Calculated properties

reaction TiBr4* + Si* → TiBr3* + SiBr* on Si-terminated C49-TiSi2(021) (axes a < c < b)
functional: rev-vdW-DF2
remark: this method puts whole depositions too far uphill; the surface itself rearranges
energy of reaction with all species adsorbed separately: -1.34 eV

a-Si$_{3}$N$_{4}$ (NH$_{2}$ areal density = 4.3 nm⁻², NH areal density = 4.3 nm⁻²), etch step (*N)3Si(NH2) + HF(g) → (*N)3SiF + NH3(g) (HF replacing NH2, with a neighbouring group of the surface as the proton's relay), at the Si that starts bonded to N at 1.72, N at 1.75, N at 1.77 and N at 1.77 Å, whose 1.72 Å bond breaks, 1.16 nm² cell
functional: r²SCAN+rVV10
remark: its edge-sharing tetrahedra may be unusually reactive; one patch of a glass that a learned potential made; one site of one small amorphous model; the surface is metastable, as it has a lower form
equilibrium length of the product's new Si-F bond: 1.61 angstrom
equilibrium length of the product's new N-H bond: 1.01 angstrom

YAG (Y3Al5O12) (Ia-3d), Zn on Y's site
functional: r²SCAN with HSE06 band edges + a polaron self-interaction correction
remark: such peaks were too low in GaN; this method missed its lab check on levels
peak emission energy E$_{em}$ for electron capture at charge 0 (if radiative): 3.27 eV

gas-phase reaction SiCl3(OMe) → SiCl2(OMe) + Cl
functional: a collision-limit estimate on ωB97M-V//PBE0-D3(BJ)
remark: not checked against measurements
log₁₀ of the upper-bound high-pressure-limit rate coefficient in s⁻¹ at 200 °C: -35.0
log₁₀ of the upper-bound high-pressure-limit rate coefficient in s⁻¹ at 300 °C: -25.8
log₁₀ of the upper-bound high-pressure-limit rate coefficient in s⁻¹ at 400 °C: -19.4

distorted form of the adsorbate-free c-TaN(100) surface, C atom (in C3H5O2; bonded to 2 O and C) of reacted EtCOOH (split into C3H5O2 (on Ta) and H (on Ta)), coverage 0.65 per nm²
functional: RPBE ΔSCF on r²SCAN+rVV10 geometries
remark: not checked against measurements; the thin slab distorts; the surface is metastable, as it has a lower form; the slab is probably too thin, so it may be 0.4 eV off; other products may be lower
binding-energy shift of the C 1s photoelectron peak, vacuum-referenced by adding the adsorbate-free surface's work function, relative to C attached to 2 O and one C in gas-phase propanoic acid: -4.11 eV

amorphous InGaZnO$_{4}$ with a surface OH density of 6.9 nm⁻², surface Ga atom (bonded to 4 O, and to Cl of the adsorbate; 1.0 Å below the adsorbate-free surface's top heavy atom) beside the adsorbed product of the step O-H* + TiCl4 → O-TiCl3* + HCl, coverage 0.86 per nm²
functional: r²SCAN ΔSCF on r²SCAN+rVV10 geometries
remark: its lab check passed, but had no case like this; one small patch, and a learned potential made the glass; the surface is metastable, as it has a lower form; its calibration, in a metal, may not carry over; the product may have lower forms
binding energy E$_{b}$ of the gallium 2p3/2 level with respect to the vacuum level of the surface without adsorbates (calibrated to one measured line): 1122.30 eV

Pca2₁ HfO$_{2}$ with 6.25% Ti on the cation sites, (111) film at -3% biaxial strain, one quasi-random Hf30Ti2O64 cell, uniform polarization reversal with oxygen crossing the cation planes, through Pbcm
functional: r²SCAN+rVV10
volume per cation site (TS): 31.18 Å^3
calculated band gap E$_{g}$ (at the transition state): 3.51 eV

MoP$_{4}$ (C2/c, monoclinic), r2SCAN structure, axes a < c < b
functional: LAK + Boltzmann transport with a constant mean free path
remark: the same calculation in r2SCAN missed its lab check; its Fermi surface is small, so slight doping could change this greatly
n$_{H}$(295 K) from the magnitude of the mean Hall coefficient: 0.0538 ×10²² cm⁻³
295 K Hall mobility per nm of MFP: 3.29 cm² V⁻¹ s⁻¹

stepped 4H-SiC(0001) surface with bilayer steps, H-terminated except at the reaction site, reaction CH3* + H* → CH2* + H2(g) (elimination from an adsorbed fragment; the group's H leaves with the other site's H) at an atom of a step's edge and the lower terrace's nearest (C-CH3 and Si-H), 2.62 nm² cell
functional: r²SCAN+rVV10
remark: not checked against measurements
E$_{a}$: 3.44 eV
reverse reaction barrier relative to the adsorbed product state: 1.43 eV

W(110)/m-HfO$_{2}$(010)/W(110) stack with an interstitial H, 3.8 Å inside the electrode from interface 1, 9.4×10¹³ per cm²
functional: HSE06
remark: one site in one model; only its sign was checked against measurements
change in n-type Schottky barrier height, ΔSBH_n (positive with rising EWF): -0.02 eV

Mo (Im-3m), Y on Mo's site at the 1/2⟨111⟩ screw dislocation, Burgers vector 1/2⟨111⟩, line along ⟨111⟩, one defect per 8.1 Å of line
functional: r²SCAN on PBEsol geometries
remark: this method missed its lab check in other metals
defect–dislocation binding energy, positive for attraction: 0.56 eV

clean GaN(10$\bar{1}$0) slab, Hf atom (in Cl3Hf; bonded to 3 Cl, and to 2 N and Ga of the surface) of the adsorbed product of the step HfCl4 → HfCl3* + Cl*, coverage 1.01 per nm²
functional: r²SCAN+rVV10
remark: the product may have lower forms
shortest Hf-Cl bond distance: 2.31 angstrom
longest Hf–Cl bond length: 2.53 angstrom
min. Hf-N bond length (to surface): 2.12 angstrom
maximum Hf–N bond distance to the substrate: 2.13 angstrom
d(Hf–Ga_surf): 2.67 angstrom
z coordinate relative to the highest non-hydrogen atom of the slab without adsorbate: 1.5 angstrom

a-Ga-Zn-O (cation ratio Ga:Zn = 2:1), Zn atom (neighbours O at 1.91, 1.93, 2.02 and 2.04 Å; nearest metal Ga at 3.05 Å; 4.2 Å from the defect) at an O vacancy holding one H (charge 0; as H on metal; the missing O was bonded to 3 Ga; nearest metals Ga at 1.5 Å, Ga at 2.0 Å, Ga at 2.7 Å, Zn at 2.8 Å and Zn at 3.4 Å)
functional: HSE06 on r²SCAN geometries
remark: not checked against measurements; a learned potential made the glass; the isotropic part lacks core polarization; this form is never the stable one in HSE06
⁶⁷Zn Fermi contact coupling constant: 16.7 MHz
⁶⁷Zn hyperfine tensor eigenvalue closest to zero: 16.1 MHz
principal ⁶⁷Zn hyperfine coupling constant of intermediate magnitude: 16.2 MHz
⁶⁷Zn hyperfine tensor eigenvalue of greatest magnitude: 18.0 MHz

ZnO, substitutional Fe on the Zn site, charge +1, 5 unpaired electrons
functional: r2SCAN
on-site force constant of Fe along the softest direction: 19.3 eV/Å²
intermediate principal value of the onsite force-constant tensor Φ$_{ii}$ of the iron atom: 20.0 eV/Å²
on-site spring constant k$_{max}$ of iron in the direction of greatest stiffness: 20.0 eV/Å²

surface reaction SiI$_{3}$OC(CH$_{3}$)(CHC(CH$_{3}$)(O))(ads) → acac(ads) + SiI$_{3}$(ads) on IrSi(011) with Si termination (lattice parameters b < a < c), acac: acetylacetonate
functional: rev-vdW-DF2
remark: this method missed its lab check; a lower, chelated state may have been missed; only an estimate, as no saddle converged; further bonds break past the saddle
reaction barrier measured from the adsorbed reactant: 0.80 eV

Cl at the Ir/β-Si$_{3}$N$_{4}$ coincidence phase boundary, (111) plane of Ir against (0001) plane of β-Si$_{3}$N$_{4}$, most stable site, one solute atom per 1.60 nm², matched at 25:3 surface cells, rotated by 30°, Si3N4 strained by 3.2% and 3.2%
functional: r2SCAN
remark: an idealized interface, with no sites tried inside the Si3N4
closest Cl-Ir separation at the solute atom: 2.30 angstrom
closest Cl-N separation at the solute atom: 2.78 angstrom
closest Cl-Si separation at the solute atom: 2.84 angstrom
Cl solute charge from Bader analysis: -0.46 e
site volume of the Cl solute from Voronoi tessellation: 17.8 Å^3

gaseous MnCl(CO)3, name: tricarbonylchloromanganese
functional: ωB97X-D3(BJ)
energy of zero-point vibrations: 0.732 eV
lowest harmonic vibrational frequency: 35 cm-1
maximum harmonic vibrational wavenumber: 2190 cm-1

amorphous In-Ga-Zn oxide (In:Ga:Zn = 3:1:2), O atom (bonded to 1 Ga and 3 Zn; 2.75 Å from the defect) at interstitial H (charge +1; as a hydroxyl; nearest metals Zn at 2.3 Å, Ga at 2.4 Å, Zn at 2.7 Å, In at 2.8 Å and Ga at 2.9 Å)
functional: HSE06 on r²SCAN geometries
remark: such values missed their lab check; a learned potential made the glass
NQCC C_Q for ¹⁷O: -2.42 MHz

Al-site Co at the [1$\bar{1}$0] symmetric tilt Σ3 (112) grain boundary in CsCl-type RuAl, one solute atom per 0.87 nm²
functional: RPBE
remark: not checked against measurements
Rice-Wang strengthening energy per solute atom (positive = strengthening, negative = embrittling), solute in its most stable site on either fracture surface: 0.26 eV

gas-phase reaction CH3CH(CH3)OH → CH3C(CH3)OH + H
functional: a collision-limit estimate on r²SCAN-D4//PBE0-D3(BJ) with Lindemann falloff
remark: not checked against measurements
log k upper limit (base 10, k in s⁻¹) at 300 °C and 100 Pa N$_{2}$: -16.1

isolated neutral Ni–Ge atom pair, lowest electronic state found, spin-unrestricted
functional: scalar-relativistic ωB97M-V
remark: unlike r2SCAN's
difference between the numbers of majority- and minority-spin electrons at 0.4 Å: 0.00
difference between the numbers of majority- and minority-spin electrons at 0.8 Å: 0.00

BAs (F$\bar{4}$3m, cubic), (110) APB, after sliding sideways from the ideal structure, under 2% tensile biaxial strain in the plane
functional: r2SCAN
remark: not checked against measurements
planar fault energy: 274 mJ/m²

Ru(0001) (clean surface), reaction OctSH → C8H17S* + H* (by S-H scission; OctSH = 1-octanethiol), 1.57 nm² cell
functional: optB88-vdW//r²SCAN+rVV10
remark: not checked against measurements
energy of the adsorbed products relative to the separated reactants, with surface annealing: -3.44 eV

ion-pair dissociation of gaseous LaBr into La⁺ and Br⁻ by electron impact
functional: r²SCAN-D4//ωB97X-D3(BJ)
remark: not checked against measurements; a ground state's spin is unsure; an atom's spin-orbit lowering may be too small
thermochemical threshold at 0 K: 6.70 eV